Simulation summary

Calculations on the potassium lithium telluride KLiTe in P4/nmm with DFT-PBE yield a lowest optical phonon at the zone centre (negative if imaginary) of 67.48 cm⁻¹.
Calculations on the silver arsenide Ag5As in R32 with SevenNet-l3i5 (machine-learned potential) yield a lowest optical phonon at the zone centre (negative if imaginary) of 34.74 cm⁻¹.